Computed values

reaction Al(iPr-amd)(CH3)2* → Al(iPr-amd)(CH3)* + CH3* on Cu(111), iPr-amd: N,N'-diisopropylacetamidinate by harmonic transition-state theory on RPBE//rev-vdW-DF2 (remark: the reactant is unbound in this method, so this means little) -> log10 of the forward rate constant in s⁻¹ at 200 °C -4.8, log10 of the forward rate constant in s⁻¹ at 300 °C -2.1, log10 of the forward rate constant in s⁻¹ at 400 °C -0.2
α-cristobalite SiO2(101) surface with 4.9 single silanol groups per nm², C atom (in a molecule with no bond to the surface; bonded to 2 H and 2 C; one of 2 alike) of intact adsorbed BuOH, coverage 0.61 per nm² by r2SCAN ΔSCF on r2SCAN+rVV10 geometries (remark: its lab check passed, but had no case like this) -> C 1s core-electron binding energy (CEBE) from the adsorbate-free substrate's vacuum level on a scale anchored to one measured line 290.26 eV
SiBrI2 adsorbed on Si-terminated TiSi2(111) (Strukturbericht C54) by rev-vdW-DF2 (remark: this method missed its lab check) -> formation energy relative to HBr(g), SiH4(g), HI(g) and H2(g) -3.42 eV
gaseous WO(OH)Cl3 by ωB97X-D3(BJ) -> electric dipole magnitude 2.77 D
gaseous CH2FCl⁺, doublet, cation of: chlorofluoromethane by ωB97X-D3(BJ) -> zero point energy (ZPE) 0.748 eV, lowest harmonic vibrational frequency 409 cm-1, maximum harmonic wavenumber ν̃_max 2850 cm-1
a-Si3N4 with coverages of 4.3 nm⁻² for F and 4.3 nm⁻² for NH, etch step (*N)2SiF2 + HF(g) → (*N)SiF3 + *NH (HF breaking the Si-N back bond; once the site has reacted with 1 HF), at the Si that starts bonded to F at 1.58, F at 1.58, N at 1.72 and N at 1.74 Å, whose 1.72 Å bond breaks, 1.16 nm² cell by RPBE//r2SCAN+rVV10 (remark: not checked against measurements; its edge-sharing tetrahedra may be unusually reactive; one patch of a glass that a learned potential made; one site of one small amorphous model; the surface is metastable, as it has a lower form) -> energy of reaction (infinitely separated reactants to product) -0.69 eV
gas-phase reaction e + HfF3(OH) → OH⁺ + HfF3 + 2e by B2GP-PLYP-D3(BJ)//ωB97X-D3(BJ) (remark: not checked against measurements) -> thermochemical threshold Eth(0 K) 18.73 eV
hexagonal AlSiSr (space group P-6m2, No. 187) by r2SCAN + Boltzmann transport with electron-phonon scattering (remark: this method missed its lab check) -> ρa(295 K), phonon-limited 40.3 μΩ-cm, electrical resistivity due to phonon scattering at 295 K, current along c 111 μΩ-cm, electron-phonon resistivity ρe-ph at 295 K (inverse of the orientationally averaged conductivity) 51.2 μΩ-cm, electron mean free path λ at 295 K, from the ρλ product and the phonon-limited resistivity 3.69 nm
Ba-substituted polar orthorhombic Hf0.5Zr0.5O2 with Ba on 3.12% of cation sites and 1.56% of the O sites vacant to compensate it, (111) film at 0% biaxial strain, one quasi-random Zr16Hf15BaO63 cell by r2SCAN+rVV10 -> average Bader charge of Ba 1.53 e, average Bader charge of Hf 2.73 e, average Bader charge of Zr 2.68 e, average Bader charge of O -1.35 e
pristine Ru(0001), surface Ru atom (bonded to 9 Ru, and to C of the adsorbate; level with the adsorbate-free surface's top heavy atom; one of 2 alike) beside intact adsorbed hexafluorobutadiene, coverage 0.99 per nm² by RPBE ΔSCF on r2SCAN+rVV10 geometries (remark: its lab check passed, but had no case like this) -> Ru 3d5/2 core-electron binding energy (CEBE) from EF on a scale anchored to one measured line 279.66 eV, ΔEB(Ru 3d5/2) relative to the substrate line -0.33 eV
a free-standing (011) film of 4 cation layers cut from polar orthorhombic (Pca21) ZrO2, polar axis c, 1×2 cell, with 1 × (O²⁻ added on the positive face and O²⁻ taken off on the negative face) per 76 Å² cell, faces named by its polarization as cut by r2SCAN+rVV10 (remark: not checked against measurements; the film left that phase as it relaxed, and what it became depends on the search) -> excess stress per surface in the direction of the 5.27 Å cell edge (positive values tensile) -2.19 N/m, excess stress per surface transverse to the 5.27 Å cell edge (positive values tensile) 3.00 N/m, magnitude of the shear component of the excess stress per face along the 5.27 Å axis 0.23 N/m
Si(100)-(2×1), with one H on each dimer atom, reaction MoO2Cl2 → MoO2Cl* + Cl* (opening one of the surface's Si-Si bonds), 1.18 nm² cell by r2SCAN+rVV10 (remark: this method missed its lab check on barriers; a lower path may exist; a spin crossing wasn't calculated; other bonds change too) -> transition-state energy relative to the separated reactants 0.76 eV, largest Ea from a path minimum 1.79 eV
hexagonal tungsten monocarbide (space group P-6m2, No. 187), free-standing (0001) nanofilm (thickness 2.41 nm), 17 atomic layers, both faces W-terminated by RPBE on rescaled r2SCAN geometries (remark: this method missed its lab check on elements' work functions) -> workfunction ϕ 4.86 eV
dissociation of adsorbed BBB into B2* and B* on Al-terminated RuAl(100) by harmonic transition-state theory on RPBE//rev-vdW-DF2 (remark: the saddle has no imaginary mode on a rigid slab) -> log10 of the forward rate constant in s⁻¹ at 200 °C -8.0, log10 of the forward rate constant in s⁻¹ at 300 °C -4.3, log10 of the forward rate constant in s⁻¹ at 400 °C -1.8, log10(k_rev/s⁻¹) at 300 °C, per site at unit coverages 11.5
NiAs-type platinum monobismuthide (space group P6_3/mmc, No. 194), r2SCAN structure by r2SCAN + Boltzmann transport with a constant mean free path (remark: this method missed its lab check) -> single-band carrier concentration at 295 K from the absolute value of the mean RH 4.83 ×10²² cm⁻³, carrier Hall mobility normalised to a mean free path of 1 nm at 295 K 1.30 cm²/(V s)
dissociation of adsorbed AlHCl2 into AlCl2* and H* on Al-terminated Al3Ta(110) by RPBE//rev-vdW-DF2 (remark: this method puts whole depositions too far uphill) -> reaction energy for separately adsorbed reactants and products 0.65 eV
near-interface Si dangling bond with three C neighbours in SiO2 on the polar 4H-SiC surfaces, 0.8 Å into the 4H-SiC from interface 1, the Si face, (0001), of 4H-SiC against SiO2, total charge 0, reaction: Si• + NH3 → Si-NH2 + H by RPBE (remark: one path at one site in one model; an end point may not be fully relaxed; the path dips below its start; not checked against measurements) -> energy of the reaction-path starting point relative to the neutral dangling bond and NH3 at infinite separation 0.92 eV
gaseous GeMe3Br, name: bromotrimethylgermane by binary-encounter-Bethe (BEB) theory on Hartree-Fock orbitals with an ωB97M-V threshold (remark: not checked against measurements) -> total EI cross section (70 eV) 16.3 Å², total EI cross section (100 eV) 15.5 Å², total EI cross section (200 eV) 11.8 Å², total EI cross section (500 eV) 6.72 Å², total EI cross section (1000 eV) 4.02 Å²
amorphous In-Ga-Zn-O (In:Ga:Zn = 1:4:1), In atom (neighbours O at 2.06, 2.11, 2.14, 2.20 and 2.24 Å; nearest metal Zn at 2.94 Å; 4.86 Å from the defect) at an O vacancy (charge +1; the missing O was bonded to 1 In and 2 Ga; nearest metals Ga at 1.5 Å, Ga at 1.8 Å, In at 2.2 Å, Ga at 3.4 Å and In at 3.4 Å) by HSE06 on r2SCAN geometries (remark: a learned potential made the glass; this form is never the stable one in HSE06) -> atomic s spin population ρs in the PAW sphere 0.001 electrons, atomic p spin population (PAW sphere) 0.001 electrons, d-projected spin population within the atomic PAW sphere 0.001 electrons
WOBr3 adsorbed on W(110) by rev-vdW-DF2 (remark: a bond is so stretched that an adsorbate may be little more than its pieces; some starts fell apart, so it may be short-lived) -> change in zero-point energy upon adsorption 0.02 eV, net Bader charge of the adsorbate -1.34 e, Δφ on adsorption at 1.14 nm² per adsorbate -0.43 eV, largest harmonic frequency of the adsorbed species 690 cm-1
amorphous In-Ga-Zn-O (In:Ga:Zn = 1:1:2), Zn atom (bonded to 4 O; 3.74 Å from the defect) at interstitial H (charge -1; as H on metal; nearest metals Zn at 1.7 Å, Ga at 1.7 Å, Zn at 2.9 Å, Zn at 3.0 Å and In at 3.3 Å) by r2SCAN (remark: not checked against measurements; a learned potential made the glass; usually not the lowest form at this charge; includes a lasting rearrangement of the glass; without the cell's charged background, about 0.2 eV higher per unit of positive charge; with the core hole its sign may differ) -> Zn 1s binding energy shift in the initial-state approximation, relative to the Zn mean in the pristine film -0.26 eV, change in the atom's initial-state Zn 1s binding energy on introducing the defect 0.14 eV
glassy GaF3, reaction Ga(hfac)* + F* + Hhfac(g) → Ga(hfac)2* + HF(g) at a top Ga atom (originally bonded to 5 F), 1.39 nm² cell by r2SCAN+rVV10 (remark: not checked against measurements; crowded by its periodic images; one site of one small amorphous model) -> ligand uptake energy (negative = exothermic) -0.06 eV
CNH2 adsorbed on Si-terminated IrSi(011) (axes b < a < c) by r2SCAN+rVV10//rev-vdW-DF2 (remark: the same calculation in rev-vdW-DF2 missed its lab check) -> ΔE_form with CH4, NH3 and H2 gases as the energy reference 1.60 eV
non-crystalline In-Zn oxide of metal composition In:Zn = 1:3, Zn atom (bonded to 4 O; 3.87 Å from the defect) at an O vacancy holding two H (charge +2; as one H on metal and a hydroxyl; the missing O was bonded to 3 In and 1 Zn; nearest metals Zn at 2.1 Å, In at 2.1 Å, In at 2.2 Å, In at 2.7 Å and Zn at 2.8 Å) by HSE06 on r2SCAN geometries (remark: such values missed their lab check; a learned potential made the glass) -> ⁶⁷Zn quadrupolar coupling constant C_Q -18.9 MHz